Computed values

| Formula | Space group | System | Method | Remark | Result |
|---|---|---|---|---|---|
| 4H-SiC | - | complex formed by scandium at the silicon position and vanadium at the silicon position, 4H polytype, charge +1, spin 1/2, on the quasi-cubic site of Si and the quasi-cubic site of Si, about C1 symmetry, nucleus: C with 3 Si at 1.86 to 1.88 Å and 1 Sc at 2.17 Å, with the most spin | DD-PBE0 on HSE06 geometries | - | ¹³C Fermi contact term a 48.5 MHz; ¹³C anisotropic hyperfine parameter b (A∥ = a + 2b) 48.1 MHz; site spin magnetisation (Voronoi-cell integration) 0.504 electrons |
| gas-phase protolysis Pt(MeCp)(CH3)(OH)2 + H2O → Pt(MeCp)(OH)3 + CH4 | - | - | PBE0-D3(BJ)//ωB97X-D3(BJ) | the same calculation in ωB97M-V missed its lab check on activation energies | enthalpy barrier at 298 K with respect to the free reactants on the singlet potential energy surface 188.4 kJ mol⁻¹ |
| wurtzite GaN | P63mc | lithium–magnesium defect pair (Li_{Ga}–Mg_{Ga}), charge -1, C1 but nearly Cs symmetry, local vibrational mode: the 2nd highest of 5, in a phonon gap | RPBE at r²SCAN's lattice | its lab check passed, but had no case like this | harmonic frequency 492 1/cm |
| aniline adsorbed on hydroxylated monoclinic ZrO2(001), with 7.5 bridging OH per nm² | - | coverage 0.93 per nm², intact | r²SCAN+rVV10 | - | d_min(N_ads-Zr_surf) 2.47 Å; smallest H-acceptor separation among adsorbate-donated N-H···O hydrogen bonds 2.19 Å; largest adsorption-induced change in C-N bond length 0.028 Å; largest adsorption-induced change in N-H bond length 0.013 Å |
| Ti diffusion along the coincidence interface of Mo(001) with TiN(001) | - | matched at 8:9 surface cells, rotated by 45°, TiN strained by -0.7% and -0.7% | DFT-PBEsol | the same calculation in r2SCAN missed its lab check; an idealized interface | energy of Ti in the substitutional position above its ground-state configuration there 0.00 eV; relative stability of the Ti_Mo–V_Mo pair (energy above the most stable Ti state there) 0.61 eV; ΔE of the Ti interstitial or interstitialcy vs. the most stable Ti configuration there 1.79 eV |
| inward F diffusion at Ti(0001) | - | 1.9 F atoms/nm², from its most stable site on the surface to that up to 2.15 Å deep | RPBE + harmonic transition-state theory on rescaled rev-vdW-DF2 geometries and vibrations | not checked against measurements; magnetic, but relaxed without spin | log₁₀(k/s⁻¹) at 200 °C -18.1; log₁₀(k/s⁻¹) at 300 °C -12.7; log₁₀(k/s⁻¹) at 400 °C -8.9 |
| reaction Si2H6* → 2 SiH3* on Si-terminated Mo3Si(110) precovered with 5.9 I per nm² | - | 1.35 nm² cell | RPBE//rev-vdW-DF2 | an adsorbed state may be short-lived; the layer rearranges into a higher form than its reference, and a lower one may exist | Ea,rev (from separately adsorbed products) 1.14 eV |
| an O vacancy holding one H in amorphous In-Ga-Zn oxide (In:Ga:Zn = 3:2:1) | - | mean over sites | DD-PBE0 + transition-state theory with r²SCAN prefactors | a learned potential made the glass; not checked against measurements; in r2SCAN it would probably ionise first at some sites | log10 of the hop rate (s⁻¹) for the lowest-barrier jump of metal-bound H to form a hydroxyl, charge state +1, 100 °C -2.3; log10 of the hop rate (s⁻¹) for the lowest-barrier jump of metal-bound H to form a hydroxyl, charge state +1, 250 °C 2.1; log10 of the hop rate (s⁻¹) for the lowest-barrier jump of metal-bound H to form a hydroxyl, charge state +1, 400 °C 4.6 |
| a Si dangling bond (backed by three Si) near the interface of HfSiO4 on Si(001) | - | 0.5 Å into the Si from interface 2, the lower (001) face of Si against HfSiO4, total charge 0, reaction: Si• + HCl → Si-Cl + H | RPBE + transition-state theory with a kT/h prefactor | one path at one site in one model; a route with other bond changes is lower; the released atom ends up bonded, not free; not checked against measurements | log₁₀ of the forward reaction rate (s⁻¹) including zero-point energy at 125 °C 9.2; log₁₀ of the forward reaction rate (s⁻¹) including zero-point energy at 400 °C 10.9; log10 of the reverse-reaction rate per second with zero-point vibrational energy correction, 125 °C -5.3; log10 of the reverse-reaction rate per second with zero-point vibrational energy correction, 400 °C 2.4 |
| w-AlN | - | iridium at the aluminum position (Ir_{Al}), net spin 1 μB at charge +1 and 2 μB at charge 0 | DFT-r2SCAN | from an extrapolated curve; such barriers missed their lab check, and real ones can be far lower | classical electron capture barrier at charge +1 from the configuration coordinate diagram 2.08 eV; Eb,p (classical, CC diagram, q = 0 before capture) 0.58 eV |
| amorphous Ga-Zn-O with Ga:Zn = 1:1 | - | Zn atom (bonded to 4 O; 3.47 Å from the defect) (the lower in coupling of 2 such) at an O vacancy holding one H (charge -1; as H on metal; the missing O was bonded to 2 Ga and 1 Zn; nearest metals Ga at 1.2 Å, Ga at 1.8 Å, Zn at 2.1 Å, Ga at 3.4 Å and Ga at 3.7 Å) | HSE06 on r²SCAN geometries | such values missed their lab check; a learned potential made the glass; metals trap two of the electrons; the sign means little, as η is near 1 | ⁶⁷Zn NMR quadrupolar coupling parameter C_Q -19.7 MHz |
| the gas-phase abstraction Ru(CH2CHCHCH2)(PhEt) + NH2 → Ru(cyclo[C(CH2CH2)CHCHCHCHCH])(CH2CHCHCH2) + NH3 | - | PhEt: ethylbenzene | ωB97X-D3(BJ) | - | S(TS) − S(separated reactants) at 298 K and 1 bar on the doublet spin surface -158.0 J/(mol K); ZPE contribution to ΔH‡ relative to the separated reactants on the doublet surface -0.5 kJ mol⁻¹ |
| reaction Ru(chd)(CO)3* → Ru(CO)3* + chd* on Al-terminated RuAl(100) precovered with 16.1 H per nm² | - | 1.61 nm² cell, chd: 1,3-cyclohexadiene | harmonic transition-state theory on RPBE//rev-vdW-DF2 | a lower path may have been missed; only an estimate, as no saddle converged; may be too fast, as any rise to the separated fragments isn't counted | log₁₀ of the forward rate constant kf (s⁻¹) at 200 °C 7.7; log₁₀ of the forward rate constant kf (s⁻¹) at 300 °C 8.9; log₁₀ of the forward rate constant kf (s⁻¹) at 400 °C 9.7; log10 of the reactive uptake coefficient at 300 °C, excluding site blocking by the layer -11.9 |
| the reaction HCOOH* → HCOO* + H* on Ir(111) precovered with 1.9 hfac per nm² | - | 1.61 nm² cell, hfac: hexafluoroacetylacetonate | RPBE//rev-vdW-DF2 | the reactant is unbound in this method, so this means little | activation barrier relative to the adsorbed reactant 0.54 eV |
| ordered Mg0.25Zn0.75Se | P-43m | nickel at the magnesium position (Ni_{Mg}), an ordered alloy | r²SCAN with HSE06 band edges | such peaks were too low in GaN; this method missed its lab check on levels | vertical emission energy for radiative hole capture by the -1 state 1.81 eV |
| c-In2O3 | - | magnesium–vacancy defect pair (Mg_{In}–V_{In}), on the In site with 6 O neighbours at a mean 2.18 Å and the In site with 6 O neighbours at a mean 2.19 Å, net spin 4 μB at charge +2 and 3 μB at charge +1 | DD-r²SCAN | the same atoms are lower as another defect | configuration-coordinate difference ΔQ between the q = +2 and q = +1 equilibrium geometries 3.04 amu^½ Å; largest single-atom relaxation between charge states +2 and +1 0.17 Å |
| hydroxylated (001) surface of anatase TiO2 with 4.7 terminal OH groups per nm² | - | C atom (in C6H16N2Ti; bonded to 3 H and C; one of 2 alike) of the adsorbed product of the step O-H* + O-Ti(NEtMe)3* → (O)2Ti(NEtMe)2* + HNEtMe (earlier: Ti(NEtMe)4 binds at O-H and loses NEtMe as HNEtMe), coverage 0.78 per nm² | r²SCAN ΔSCF on r²SCAN+rVV10 geometries | its lab check passed, but had no case like this; the real surface's full reconstruction is left out; the product may have lower forms | C 1s binding energy (referenced to the vacuum level of the adsorbate-free surface, calibrated to one measured line) 290.28 eV |
| reaction Ti(CH3)2Cp2* → Ti(CH3)Cp2* + CH3* on Si-terminated C54-TiSi2(111) precovered with 13.2 H per nm² | - | 1.82 nm² cell | harmonic transition-state theory on rev-vdW-DF2 | this method missed its lab check on clean surfaces' barriers; the surface itself rearranges; the layer rearranges into a lower form than its reference; the layer has a lower arrangement that the search missed; counts from the reactant's rearranged layer; the top may be too high, as its layer is in a higher form than the reactant's; the search may have missed a lower arrangement of the layer; may include a further rebuilding of the surface; only an estimate, as no saddle converged; may be too fast, as any rise to the separated fragments isn't counted | log₁₀ of the forward rate constant kf (s⁻¹) at 200 °C 2.7; log₁₀ of the forward rate constant kf (s⁻¹) at 300 °C 4.3; log₁₀ of the forward rate constant kf (s⁻¹) at 400 °C 5.4 |
| Ta | Im-3m | interstitial N at the 1/2⟨111⟩ screw dislocation, Burgers vector 1/2⟨111⟩, line along ⟨111⟩, one defect per 8.5 Å of line | DFT-PBEsol | the same calculation in r2SCAN missed its lab check | Eb to the dislocation, positive if attractive 0.35 eV |
| one adsorbed hafnium atom on a dimerized Si(100)-(2×1) surface whose dimer atoms each carry a single chlorine atom | - | - | r²SCAN+rVV10 | this method missed its lab check on barriers; the adatom is only metastable, as it can enter the surface; the adatom is metastable, as it's lower once it enters or rearranges the surface; it may sink or react before it hops; it lies within the top layers, so is no ordinary adatom; probably depends on the cell's size; assumes that the spin changes freely along the path | ΔE_hop, easy direction 0.220 eV |
| monoclinic As2Se3 | - | tungsten at the arsenic position (W_{As}), on the 4e site with 3 Se neighbours at a mean 2.43 Å | r²SCAN+rVV10 | - | nearest-neighbour W–Se distance, charge state +3 2.28 Å; tungsten displacement from the lattice site in the +3 charge state 0.78 Å; nearest-neighbour W–Se distance, charge state +2 2.29 Å; tungsten displacement from the lattice site in the +2 charge state 0.81 Å; nearest-neighbour W–Se distance, charge state 0 2.41 Å; tungsten displacement from the lattice site in the 0 charge state 0.88 Å |
| the reaction PCH3* → CH3* + P* on Al/Cu-terminated θ-CuAl2(101) | - | - | rev-vdW-DF2 | not checked against measurements | reaction energy E_rxn, non-interacting separate adsorbates -0.15 eV |
| a free-standing (-101) film of 8 cation layers cut from monoclinic (P21/c) HfO2 | - | with 3 H2O taken up on each face per 35 Å² cell | r²SCAN+rVV10 | not checked against measurements | eff. coordination no., cation layer 1 from the surface, avg. of both faces 6.6; eff. coordination no., cation layer 2 from the surface, avg. of both faces 6.6; eff. coordination no., cation layer 3 from the surface, avg. of both faces 6.7; eff. coordination no., cation layer 4 from the surface, avg. of both faces 6.7 |
| OH-terminated α-cristobalite SiO2(101) with 4.9 single Si-OH groups per nm² | - | loss peak (mostly the O-H stretch of hydrogen-bonded OH bonded to Si; the higher in wavenumber of 2 such) in the infrared difference spectrum (after less before, reacting groups only, field normal to the surface, 20 cm-1 line width) of the step O-Mo(NMe2)3* → O-MoH(NMe2)2* + MeN=CH2 (earlier: Mo(NMe2)4 binds at O-H and loses NMe2 as HNMe2), 1.6 nm² cell | r²SCAN+rVV10 | not checked against measurements; the product may have lower forms | infrared (IR) absorption intensity lost per simulation cell, as for one line of the same height 14 km/mol |
| gaseous Sn((CH3)3CNH)Cl3 | - | - | ωB97X-D3(BJ) | - | dipole moment 3.60 D |
| Si0.5Ge0.5(100)-2×1 with one Cl saturating the dangling bond of each dimer atom | - | etch step (*Si)GeCl3 + *Si-Cl → *Si-*Si + GeCl4(g), where the two that stay were already bonded before the step (GeCl4 leaving, with a neighbour's Cl; once the site has reacted with 2 HCl), at the Ge that starts bonded to Cl at 2.15, Cl at 2.16, Cl at 2.16 and Si at 2.45 Å, whose 2.45 Å bond breaks, 1.22 nm² cell | rev-vdW-DF2//r²SCAN+rVV10 | r2SCAN+rVV10 missed its lab check on barriers; a higher saddle may lie on the way; includes the strain of a crowded layer; one random arrangement of the alloy; the saddle covers only part of the step | activation barrier 1.22 eV; overall Ea (max. rise from any state to a later one, incl. desorption) 1.46 eV |
| A-La2O3 | - | fluorine–vacancy defect pair (F_{O}–V_{O}), in its lowest form at each charge | DD-r²SCAN | the supercell may bias an open shell's anisotropy; not checked against measurements | dE_f/dε_∥ ((001) biaxial strain, tension positive, charge state -1, EF = E_VBM) -118 meV/%; strain derivative of the defect formation energy for uniaxial stress along [100] (tensile strain positive), charge state -1, EF at the VBM, minimum over defect orientations -32 meV/%; strain coefficient of the formation energy (tension positive) for uniaxial loading along [100] with free lateral relaxation, most positive over orientations, charge -1, Fermi level at EV -4 meV/% |
| AlSb (F-43m) with Te on 6.25% of the Sb sites (1.1×10²¹ cm⁻³) | - | periodic array of neutral dopants, at the undoped r2SCAN+rVV10 lattice, no spin-orbit coupling | DFT-r2SCAN | the same calculation in HSE06 missed its lab check | calculated energy gap change of the dopant-free host with an equal number of excess electrons in a homogeneous neutralizing background -0.016 eV |
| amorphous Ga-Zn-O with Ga:Zn = 1:5 | - | O atom (bonded to 4 Zn; 3.11 Å from the defect) at interstitial H (charge -1; as a hydroxyl; nearest metals Zn at 2.4 Å, Zn at 2.4 Å, Zn at 2.5 Å, Ga at 2.6 Å and Zn at 2.8 Å) | DFT-r2SCAN | not checked against measurements; a learned potential made the glass; metals trap two of the electrons, and in HSE06 such forms are almost never as stable as charge +1; without the cell's charged background, about 0.2 eV higher per unit of positive charge; with the core hole its sign may differ | ΔEB(O 1s, initial state) with respect to the pristine-film O average 0.13 eV; initial-state ΔBE(O 1s) vs. the same atom without the defect 0.09 eV |
| reaction Ni(CH2CHCH2)(Cp)* → Ni(CH2CHCH2)* + (Cp)* on Ni/Si-terminated NiSi(111) precovered with 2.6 H per nm² | - | 1.16 nm² cell | rev-vdW-DF2 | the barrier may be too high, as the path starts above the reactants' lowest state; the layer rearranges into a higher form than its reference, and a lower one may exist; DFT didn't follow the whole path | stretched Ni-C bond length in the TS geometry (bond breaking) 2.12 Å; transition-state imaginary-mode wavenumber with immobile slab atoms, sign dropped 94 1/cm; transition-state net Bader charge of the adsorbate -0.66 e; zero-point energy contribution to the forward activation barrier -0.04 eV |
| Al3Hf | I4/mmm | free-standing 1.16 nm thick (101) film, D022 structure, 13 atomic layers, both faces Al-terminated and cut 0.90 Å above the next Al layer | DFT-r2SCAN | not checked against measurements; partly reconstructed from the ideal cut | excess energy with respect to bulk at 0 K with metallic aluminum as the reference for surplus atoms 0.276 eV per atom; excess energy per unit nominal surface area at 0 K with metallic aluminum as the reference for surplus atoms 1.52 J/m2 |
| F transfer to the surface (WF6* → WF5* + F*) on the Si-terminated (112) slab of tetragonal WSi2 with a preadsorbed Cl layer of 6.4 atoms nm⁻² | - | 1.24 nm² cell | harmonic transition-state theory on r²SCAN+rVV10//rev-vdW-DF2 | the same calculation in rev-vdW-DF2 missed its lab check on clean surfaces' barriers; the surface itself rearranges; the layer has a lower arrangement that the search missed; may include a further rebuilding of the surface; may be too fast, as any rise to the separated fragments isn't counted | log₁₀ of the forward rate constant kf (s⁻¹) at 200 °C 7.0; log₁₀ of the forward rate constant kf (s⁻¹) at 300 °C 7.9; log₁₀ of the forward rate constant kf (s⁻¹) at 400 °C 8.5 |